DFT results

Within HSE06, the triclinic C8H11NO7 (10-1) surface (space group P-1) (outermost layer H, subsurface H2O, from the bulk band edges) is found to have an ionisation energy of 5.8 eV.
Within r2SCAN, a (10-11)-oriented surface of rhombohedral K2SrNb6Cl18 (potassium strontium niobium chloride) (space group R-3) (outermost layer a half layer of Sr, subsurface Cl, from the bulk band edges) is found to have an ionisation energy of 5.2 eV.
A (10-1)-oriented surface of monoclinic BaAgScTe3 (barium silver scandium telluride) (space group P21/m) (outermost layer Ba, subsurface Te, from the bulk band edges) was studied in r2SCAN+rVV10, where its ionisation energy equals 2.8 eV.
the trigonal GaGeO3 (10-11) surface (space group P-31m) (outermost layer O, subsurface Ga, from the bulk band edges) was studied in HSE06, where its ionisation energy equals 7.3 eV.
A (110)-oriented surface of orthorhombic K2NaInSb2 (potassium sodium indium antimonide) (space group Cmce) (outermost layer K, subsurface Sb and Na, from the bulk band edges) was studied in HSE06, where its ionisation energy equals 3.9 eV.
Within r2SCAN+U, a (112)-oriented surface of tetragonal BaCo2V2O8 (barium cobalt vanadium oxide) (space group I41/acd) (outermost layer a half layer of O, subsurface O, a half layer of Ba2O2, V, Co, a half layer of O and O, from the bulk band edges) is found to have an ionisation energy of 6.7 eV.
A (001)-oriented surface of orthorhombic BaCu2O3 (barium copper oxide) (space group Cmmm) (outermost layer a half layer of Ba, subsurface Cu2O3, from the bulk band edges) was studied in HSE06, where its ionisation energy equals 2.6 eV.
Within HSE06, the rhombohedral CCdN2 (01-12) surface (space group R-3m) (outermost layer N, subsurface CdC, from the bulk band edges) is found to have an ionisation energy of 5.7 eV.